Computed values

r2SCAN+rVV10 predicts that ordered HgSe0.25S0.75 [P3_221, trigonal] has a net spin moment of 0.00 μB/atom.

r2SCAN+rVV10 gives AcIr2Al5 [Immm] a bulk modulus K of 96 GPa.

r²SCAN predicts that Ca6MnO8 [Fm-3m, cubic] has a bulk modulus K of 117 GPa.

PBEsol predicts that Heusler Co2MnSi [Fm-3m] has an average transport spin polarization P (phonon scattering only) of 100 %, a maximum current spin polarization in any direction (electron–phonon scattering only) of 100 %, a magnitude of the mean phonon-limited current spin polarization of 100 % and an electron-phonon resistivity at 300 K along the direction of highest conductivity of 10.57 μΩ cm.

r²SCAN gives HfZr3C4 [Pm-3m] a net spin moment of 0.00 μB/atom.

HSE06 gives Al2SnTe [I-42d, tetragonal] a calculated VBM–CBM gap of 1.64 eV.

Boltzmann equation in r2SCAN gives BaCaCoN2 [C2/m, monoclinic] (remark: without scattering by spins) a r2SCAN Boltzmann-transport lattice thermal conductivity anisotropy (highest/lowest direction) at 300 K of 1.71, a lowest principal lattice thermal conductivity at 300 K from the phonon Boltzmann equation with r2SCAN force constants of 3.52 W m-1 K-1 and a directionally averaged lattice contribution to the thermal conductivity at 300 K (DFT, r2SCAN) of 4.84 W m-1 K-1.

Boltzmann equation in r2SCAN+U gives In3VO6 [Ia-3, cubic] (temperature: 300) (remark: without scattering by spins) a Tr(κph)/3 at 300 K from the phonon Boltzmann equation at the r2SCAN+U level of 2.06 W m-1 K-1, a lattice thermal conductivity along the least conductive direction at 300 K (r2SCAN+U) of 2.06 W m-1 K-1 and a lattice thermal conductivity anisotropy κ_max/κ_min at 300 K (r2SCAN+U) of 1.

the spin-polarised Bethe-Salpeter equation (on G0W0's levels from HSE06) predicts that Ni2SiO4 [Fd-3m, cubic] has a lowest d-d exciton energy (BSE) of 1.01 eV.

r²SCAN predicts that GeSeS [P2_1/c, monoclinic] has an average volume per atom of 27.5 Å³ per atom.

QSGW with the vertex predicts that La2(CN2)3 [C2/m] has a vertex-corrected QSGW band gap of 5.04 eV and a lowest direct QP bandgap (QSGW incl. vertex correction) of 5.06 eV.

r²SCAN gives the Mg3Ag2Ga9 (101) surface [Immm, orthorhombic] an E_surf of 0.73 J/m^2.

r2SCAN+U gives Cr2P4O13 [P2_1/c, monoclinic] a Λ50 (r2SCAN+U phonon BTE, 600 K) of 12.4 nm and a 4-phonon to total scattering rate ratio τ_4ph⁻¹/τ_tot⁻¹ for heat-carrying modes (phonon BTE, r2SCAN+U, 600 K) of 28.5 %.

r2SCAN+rVV10, without spin-orbit coupling, over all directions gives ordered GaSe0.75S0.25 [P6_3mc, hexagonal] a CBM effective mass of 0.42 mₑ.

Boltzmann equation in r2SCAN gives mullite-type Al5O6(BO3) an off-diagonal share of the lattice thermal conductivity at 300 K from r2SCAN Boltzmann transport of 8.00 %, a r2SCAN Boltzmann-transport lattice thermal conductivity anisotropy (highest/lowest direction) at 300 K of 1.69, a lowest principal lattice thermal conductivity at 300 K from the phonon Boltzmann equation with r2SCAN force constants of 6.85 W m-1 K-1, an average phonon linewidth-to-frequency ratio at 300 K from the Boltzmann transport equation with r2SCAN of 1.10 % and a directionally averaged lattice contribution to the thermal conductivity at 300 K (DFT, r2SCAN) of 9.2 W m-1 K-1. In the lab, it shows a thermal conductivity of 4.96 W/(m K) (ceramic, 298 K, 99% dense).

r²SCAN predicts that the (106) surface of CuMnGaS3 [I-42d] has an E_surf of 0.64 J/m^2.